Computed values

gaseous Mo(C4H6)(CO)2, name: (butadiene)dicarbonylmolybdenum / ωB97M-V//ωB97X-D3(BJ) / C 2p share of the extra electron's orbital in the relaxed anion: 42 % / Mo 4d share of the extra electron's orbital in the relaxed anion: 30 % / O 2p share of the extra electron's orbital in the relaxed anion: 13 % / Mo 5s share of the extra electron's orbital in the relaxed anion: 8 % / share of the extra electron's orbital in the relaxed anion that lies outside the free atoms' occupied shells: 5 % / root-mean-square radius of the extra electron's orbital in the relaxed anion: 2.1 Å
gaseous Pt(CO)2, name: dicarbonylplatinum / ωB97M-V//ωB97X-D3(BJ) / C 2p share of the extra electron's orbital in the relaxed anion: 64 % / O 2p share of the extra electron's orbital in the relaxed anion: 23 % / share of the extra electron's orbital in the relaxed anion that lies outside the free atoms' occupied shells: 13 % / root-mean-square radius of the extra electron's orbital in the relaxed anion: 2.5 Å
gaseous C5Me5, name: pentamethylcyclopentadienyl radical / ωB97M-V//ωB97X-D3(BJ) / C 2p share of the extra electron's orbital in the relaxed anion: 89 % / H 1s share of the extra electron's orbital in the relaxed anion: 10 % / root-mean-square radius of the extra electron's orbital in the relaxed anion: 1.9 Å
gaseous W(CO)4(CNMe), name: tetracarbonyl(methyl isocyanide)tungsten / ωB97M-V//ωB97X-D3(BJ) / C 2p share of the extra electron's orbital in the relaxed anion: 48 % / W 5d share of the extra electron's orbital in the relaxed anion: 20 % / O 2p share of the extra electron's orbital in the relaxed anion: 12 % / N 2p share of the extra electron's orbital in the relaxed anion: 5 % / share of the extra electron's orbital in the relaxed anion that lies outside the free atoms' occupied shells: 6 % / root-mean-square radius of the extra electron's orbital in the relaxed anion: 2.3 Å
gaseous HfCl4(py), name: tetrachloro(pyridine)hafnium / ωB97M-V//ωB97X-D3(BJ) / C 2p share of the extra electron's orbital in the relaxed anion: 70 % / N 2p share of the extra electron's orbital in the relaxed anion: 18 % / Hf 5d share of the extra electron's orbital in the relaxed anion: 8 % / root-mean-square radius of the extra electron's orbital in the relaxed anion: 2.2 Å
gaseous BCl2(O2CH), name: dichloro(formato)borane / ωB97M-V//ωB97X-D3(BJ) / C 2p share of the extra electron's orbital in the relaxed anion: 52 % / O 2p share of the extra electron's orbital in the relaxed anion: 30 % / C 2s share of the extra electron's orbital in the relaxed anion: 6 % / Cl 3p share of the extra electron's orbital in the relaxed anion: 4 % / root-mean-square radius of the extra electron's orbital in the relaxed anion: 1.6 Å
gaseous CCl2Br, name: bromodichloromethyl radical / ωB97M-V//ωB97X-D3(BJ) / C 2p share of the extra electron's orbital in the relaxed anion: 37 % / Cl 3p share of the extra electron's orbital in the relaxed anion: 24 % / C 2s share of the extra electron's orbital in the relaxed anion: 21 % / Br 4p share of the extra electron's orbital in the relaxed anion: 15 % / root-mean-square radius of the extra electron's orbital in the relaxed anion: 1.8 Å
gaseous Ni(allyl)2, name: bis(allyl)nickel / ωB97M-V//ωB97X-D3(BJ) / C 2p share of the extra electron's orbital in the relaxed anion: 54 % / Ni 3d share of the extra electron's orbital in the relaxed anion: 40 % / root-mean-square radius of the extra electron's orbital in the relaxed anion: 2.0 Å